CO$_2$-I, at 4 GPa | HSE06+D3 | unit cell dimension a: 5.229 Å | ρ: 2.045 g/cm3 | mean nearest-neighbour (NN) spacing: 1.159 Å | shortest C–X distance (X in the first shell): 1.159 Å | largest C–ligand distance in the first coordination shell: 1.159 Å | volume strain ε$_V$: -21.29 %; vs expt.: CO2 (dry ice, cubic, Pa-3) at ambient pressure: a = 5.624 Å (150 K); CO2 (solid, Pa-3) at ambient pressure: density 1.565 g/cm³ (193 K)
HfTi$_3$Ga$_2$N$_2$ (space group P3m1), on the lattice of HfV3Ga2N2 | r²SCAN | calculated band gap: 0.00 eV
TiCu$_2$Ga (space group Fm$\bar{3}$m) | PBEsol+DMFT | calculated band gap: 0.00 eV
pyrite-type GeN$_2$ | r²SCAN+D3(BJ) | V/N: 8.5 Å³/atom
BaSrGe$_4$As$_4$ (space group P2/m) | LDA | ΔH$_f$: -0.43 eV/atom
MgZn$_3$SeTe$_3$ (space group Pmm2) | GGA-PBEsol | calculated direct gap E$_g$,dir: 1.291 eV
RaMgPH (space group P3m1) | HSE | lowest optical phonon frequency at Γ (imaginary shown as negative): 118.8 cm-1
Mo$_3$Ir (space group Pm$\bar{3}$n), at 7.5 GPa | MACE-MPA-0 (machine-learned potential) (remark: without LO-TO splitting) | highest phonon wavenumber at q = 0 (without LO–TO splitting): 201 cm-1